Simulation summary

Formula	Symmetry	System	Functional	Remark	Result
PtAu	R-3m	-	AM05	-	formation energy per atom 0.03 eV/atom
Sc5Rh4Cu	P4/mmm	-	vdW-DF-C09	-	density of states within about 0.2 eV of the Fermi energy 0.440 states/eV per atom
Nb5Ni2	I4/mmm	-	PBEsol	-	mean atomic volume 15.6 Å3/atom
Pb7Bi2	P-31m	(0001) in-plane biaxial strain of -1.6%	r²SCAN	doubtful: the k-mesh, or the interpolation on it, may be too coarse	density of states within about 0.2 eV of the Fermi energy 0.616 states/eV per atom; strain energy 4.290 meV/atom; direction-averaged in-plane stress σ_ip (positive for tension) -1.180 GPa